Computed values

| Formula | System | Functional | Remark | Result |
|---|---|---|---|---|
| amorphous SiO2 with 4.1 Si-CH3 per nm² | etch step (*O)3Si(CH3) + HF(g) → (*O)2SiF(CH3) + *OH (HF breaking the Si-O back bond), at the Si that starts bonded to O at 1.62, O at 1.64, O at 1.67 and C at 1.85 Å, whose 1.62 Å bond breaks, 1.45 nm² cell | transition-state theory on HSE06-D3(BJ)//r2SCAN+rVV10 with a ωB97M-V cluster correction | r2SCAN+rVV10 missed its lab check on barriers; may include the release of crowding strain; one patch of a glass that a learned potential made; one site of one small amorphous model | log₁₀ of the barrier-crossing rate (s⁻¹ per free site) from the gas phase at 25 °C and 1 Torr -11.1; log₁₀ of the barrier-crossing rate (s⁻¹ per free site) from the gas phase at 250 °C and 1 Torr -5.3; log₁₀ of the barrier-crossing rate (s⁻¹ per free site) from the gas phase at 600 °C and 1 Torr -2.2; log base 10 of the per-second reaction rate constant of the adsorbed species at 25 °C -7.3; log base 10 of the per-second reaction rate constant of the adsorbed species at 250 °C 0.8; log base 10 of the per-second reaction rate constant of the adsorbed species at 600 °C 5.1 |
| the reaction IrF4* → IrF3* + F* on Al/Ir-terminated IrAl(110) | - | rev-vdW-DF2 | this method missed its lab check; the saddle has no imaginary mode on a rigid slab; further bonds break past the saddle | activation barrier relative to the adsorbed reactant 0.71 eV |
| Pca2₁ Hf0.5Zr0.5O2 with 3.12% Ba on cation sites, compensated by vacancies on 1.56% of O sites | (001) thin film under +3% epitaxial strain, equal biaxial, one Zr16Hf15BaO63 SQS supercell, single-domain, Cartesian 1 along the longest lattice vector of the polar cell, 3 along +P with fluorite as the zero of polarization | r2SCAN+rVV10 | not checked against measurements | effective d33 of a film clamped by its substrate, along the film normal -10.42 pm/V |
| F_O in amorphous In-Ga oxide (In:Ga = 1:5) | in place of an O atom that was bonded to Ga at 1.82 and 1.85 Å and In at 2.13 Å, Fermi level at the bottom of the conduction band, with 1/2 F2 and 1/2 O2 as references | HISS | a learned potential made the glass; not checked against measurements; one site in one model | defect formation energy E^f[X^q] for q = +1 0.61 eV |
| gas-phase dissociation NtBu⁺ (rearranged) → (CH3)2CN⁺ (rearranged) + CH3 | parent molecule: tert-butylnitrene | ωB97M-V//ωB97X-D3(BJ) | not checked against measurements | 0 K dissociation energy 0.96 eV |
| amorphous Al2O3 layer on a bixbyite-structured In2O3(001) substrate | O atom (bonded to 2 Al at 1.77 to 1.79 Å and 2 In at 2.23 to 2.46 Å; 4.4 Å from the defect's centre; at the interface) at an O vacancy (charge +2; 1.2 Å into the amorphous Al2O3 from the interface) in a stack | HSE06 ΔSCF | atoms' shifts narrowly missed their lab check; one small model of the interface; not converged with the cell's size | core-level O 1s binding-energy shift (relative to the mean line inside the bixbyite In2O3 without the defect) 1.55 eV |
| Si substituting for Al at the Al3Sc(111)/N-terminated WC-type TaN(0001) coincidence interface | A = 0.87 nm² per solute, coincidence lattice of 1:4 surface meshes, azimuthal rotation 0°, TaN strained by -1.6% and -1.6% | PBEsol | not checked against measurements; an idealized interface, with no sites tried inside the TaN | impurity segregation energy at the most favourable site with respect to a substitutional lattice site in bulk Al3Sc (negative = exothermic) -0.10 eV |
| Si(100) (2×1) surface with two H per dimer, one on each dimer atom | reaction Si-H* + Hf(MeCp)2Me(OMe) → Si-Hf(MeCp)2(OMe)* + CH4 (ligand exchange on a hydrogen-ended surface), cell cross-section 1.18 nm² parallel to the surface | rev-vdW-DF2//r2SCAN+rVV10 | not checked against measurements; includes a rearrangement after desorption | overall barrier height, largest energy difference between any state and a later, higher one, counting desorption 1.27 eV |
| amorphous indium gallium zinc oxide with an atomic ratio of In:Ga:Zn = 5:1:6 | O atom (bonded to 1 In and 3 Zn; 3.35 Å from the defect) at interstitial H (charge +1; as a hydroxyl; nearest metals Zn at 2.4 Å, Zn at 2.4 Å, In at 2.5 Å, Zn at 2.8 Å and In at 2.9 Å) | r2SCAN | not checked against measurements; a learned potential made the glass; without the cell's charged background, about 0.2 eV higher per unit of positive charge; with the core hole its sign may differ | initial-state ΔBE(O 1s) vs. the O mean in the defect-free film -0.07 eV; initial-state O 1s core-level binding energy shift relative to the same atom in the defect-free structure 0.12 eV |
| incoming Br atom adsorbed on Mo(110) with 10.7 O per nm² already on the surface | 1.12 nm² of surface per periodic cell | rev-vdW-DF2 | the layer has a lower arrangement that the search missed | q_ads (Bader) -0.40 e; ΔΦ_ads -0.06 eV; ω_max of the adsorbate (harmonic) 164 cm-1 |
| initially adsorbate-free (10-10) face of β-Si3N4 following replacement of nitrogen by oxygen (2 N out and 3 O in per event, 2.3 events/nm²) | simulation cell with a 1.32 nm² cross-section parallel to the surface | r2SCAN+rVV10 | a rebuilt layer, which a real surface needn't reach; from a provisional projection | baseline mean ICOHP per surviving Si–N back bond, prior to modification, surface Si that goes on to bond 1 added O -7.81 eV; mean ICOHP per intact Si–N back bond in the modified surface, surface Si carrying 1 added O -8.01 eV |
| zircon-type HfSiO4 | yttrium at the hafnium position (Y_Hf) | DD-RSH-CAM | a lower state may be missing; a charge may not be stable; this method missed its lab check on levels | emission FWHM at room temperature for electron capture in charge state 0 0.83 eV |
| the gas-phase dissociative electron attachment e⁻ + BF3(OH2) → BF2(OH2)⁻ (as loosely held pieces) + F | - | CCSD(T)//ωB97X-D3(BJ) | not checked against measurements | thermochemical threshold at 0 K 5.84 eV |
| B-doped wurtzite GaN with B on 4.17% of cation sites | zero stress, single Ga46B2N48 SQS, homogeneous polarization switching via the nonpolar h-BN-like phase | LDA | - | ½ΔP on switching, c-axis component 139.0 μC/cm² |
| gas-phase dissociative electron attachment e⁻ + BCl2(NMe3) → BCl(NMe3) + Cl⁻ | - | ωB97M-V//ωB97X-D3(BJ) | not checked against measurements | thermochemical threshold at 0 K 0.72 eV |
| GaN | defect pair of tin at the gallium position and a gallium vacancy (Sn_Ga–V_Ga), at the lowest point of the migration energy curve | PBEsol | a rival form or path lies close; not checked against measurements | lowest eigenvalue of the elastic dipole tensor in charge state -2, with the Fermi level at the VBM (positive for lattice expansion) 8.2 eV; middle eigenvalue of the elastic dipole tensor, charge state -2, EF at the valence band maximum (positive for lattice expansion) 9.1 eV; maximum principal elastic dipole, charge -2, EF − E_VBM = 0 (positive for expansion) 12.8 eV |